compound & space group & case & theory & peak relaxation-time-normalized power factor at 300 K [×10¹⁰ W/(m K² s)] & peak relaxation-time-normalized power factor at 600 K [×10¹⁰ W/(m K² s)] & peak relaxation-time-normalized power factor at 900 K [×10¹⁰ W/(m K² s)] \\
\hline
CaMg$_5$Se$_6$ & C2/m, monoclinic & hole transport & r2SCAN+SOC & 7.7 & 22 & 40 \\